Calculated properties

Compound  Symmetry  System  Theory  Remark  Result
reaction MoCp2Cl2* → Mo(cyclo[CCHCHCHCH])CpCl2* + H* on Mo(110) precovered with 14.3 Zn per nm²  -  periodic surface cell of 1.75 square nanometres  RPBE//rev-vdW-DF2  the barrier may be too high, as the path starts above the reactants' lowest state  transition-state energy relative to the adsorbed reactant 1.61 eV; transition-state energy relative to the gas-phase reactant 1.59 eV
gaseous MoCl4Br  -  name: bromotetrachloromolybdenum  CCSD(T)//ωB97X-D3(BJ)  not checked against measurements  adiabatic ionisation potential (AIP) 9.06 eV; VEA 3.78 eV; EA_ad 4.21 eV; VDE of the anion 4.29 eV
amorphous In-Ga-Zn-O (In:Ga:Zn = 1:2:1)  -  O atom (neighbours Ga at 1.83 Å (which has 4 O), Ga at 1.90 Å (5 O), Zn at 2.02 Å (3 O); 3.66 Å from the defect) at an O vacancy holding one H (charge -1; as H on metal; the missing O was bonded to 1 In, 1 Ga and 1 Zn; nearest metals Ga at 1.8 Å, Zn at 2.1 Å, In at 2.6 Å, Zn at 3.0 Å and Ga at 3.2 Å)  r²SCAN ΔSCF  not checked against measurements; a learned potential made the glass; it may ionize in a larger cell; metals trap two of the electrons, and in HSE06 such forms are almost never as stable as charge +1; without the cell's charged background, about 0.2 eV higher per unit of positive charge  O 1s core-level shift (CLS) from the mean O binding energy in the pristine film -0.95 eV
monoclinic HfO₂  -  Nb at the Hf position paired with Zr at the Hf position (NbHf–ZrHf), charge 0, spin 1/2, about C1 symmetry, nucleus: Hf with 7 O at 2.05 to 2.24 Å, 3.39 Å from the atom with the most spin  r²SCAN on HSE06 geometries  hardly checked against measurements for such a metal; the isotropic part lacks core polarization  Hf-177 isotropic HFCC 4.79 MHz; ¹⁷⁷Hf anisotropic hyperfine parameter b (A∥ = a + 2b) 0.47 MHz
cubic Y₂O₃  -  Ni at the Y position (NiY), Y site with 6 O ligands, mean bond length 2.28 Å, net spin moment 2 μB when the charge is -1 and 1 μB when it is -2, metastable geometry at charge -2  DD-r²SCAN  a real capture probably passes through an excited state; one vibration describes it poorly; the host also self-traps holes; from an extrapolated curve; such barriers missed their lab check, and real ones can be far lower  Marcus barrier for valence-band hole capture by the -2 charge state 2.05 eV
fluorinated monoclinic ZrO2(-111), with 18.0 F per nm²  -  reaction Zr(acnac)3* + F* → Zr vacancy + ZrF(acnac)3(g) (acnac = 4-iminopent-2-en-2-olate) at a top Zr atom (originally bonded to 6 F; already out on the surface, 6.4 Å from its lattice site), in a rebuilt form of the surface, 1.33 nm² cell  r²SCAN+rVV10  not checked against measurements; crowded by its periodic images; includes a rearrangement of the surface; the last uptake includes an O atom's return to its site; the surface has many rebuilt forms, and lower ones may exist; the surface is metastable, as it has a lower form  energy change on desorption of the etch product 3.89 eV
regular Si-N bond near the nitrided SiO₂/4H-SiC interface on the polar faces  -  0.3 Å into the amorphous SiO2 from interface 1, the Si face, (0001), of 4H-SiC against nitrided SiO2, total charge 0, reaction: Si-N + HF → Si-F + H-N  RPBE  one path at one site in one model; an end point may not be fully relaxed; more than one step, with one saddle converged; the path dips below its start; not checked against measurements  forward activation energy 1.07 eV
BeSe  F4̄3m  cleavage along the (100) plane, complementary Se- and Be-terminated surfaces, initial interplanar distance 1.29 Å at the cleavage plane  DFT (r2SCAN)  may depend on the slab's thickness  unrelaxed W_sep at large separation 5.146 J/m²
pristine Au(111)  -  C atom (in C2H6Al; bonded to 3 H and Al; one of 2 alike) of the adsorbed product of the step AlMe3 → AlMe2* + Me*, 0.86 nm⁻² coverage  r²SCAN+rVV10  the real surface's full reconstruction is left out; the product may have lower forms  minimum C–H bond length 1.09 Å; longest C–H bond 1.10 Å; d_C-Al 1.96 Å; height above the topmost non-hydrogen atom of the adsorbate-free surface 3.2 Å
indium gallium oxide (amorphous, 1 In per 1 Ga)  -  O atom (bonded to 1 In and 2 Ga; 3.46 Å from the defect) at an O vacancy (charge 0; the missing O was bonded to 3 Ga; nearest metals Ga at 1.5 Å, Ga at 1.6 Å, Ga at 2.4 Å, In at 3.4 Å and Ga at 3.4 Å)  LAK on r²SCAN geometries  such values missed their lab check; a learned potential made the glass  NQCC C_Q for ¹⁷O 5.21 MHz
TiN  Fm3̄m  cleavage fracture on a (100) plane decorated with Si_Ti substitutional defects, 1 Si per 4 primitive 2D cells (2.79 nm⁻²), neutral cell, cleavage plane between layers 2.12 Å apart, both faces expose Ti and N  r²SCAN+rVV10 on r²SCAN geometries  not checked against measurements  change in rigid work of separation per Si atom relative to the pure crystal -0.05 eV; critical stress σc for rigid cleavage, estimated at the r²SCAN peak-stress opening 35.0 GPa; peak traction change Δσ_max/σ_max,0 relative to the pure crystal (estimated at the r²SCAN peak opening) 3.1 %
interstitial W atom in porous organosilicate glass (SiCOH) with two methyls per three Si atoms  -  defect charge +2, EF at mid-gap, mean over cells (lowest-energy site in each)  DD-PBE0 on r²SCAN geometries  not checked against measurements; the glass is a bond-switching model; this method may prefer other sites  solution energy (atomic W reference) -1.00 eV